Calculated properties

| crystal | symmetry | theory | computed band gap [eV] |
|---|---|---|---|
| Sr5B4TeO14 | P4/mnc | DD-r2SCANH with spin-orbit coupling | 6.52 |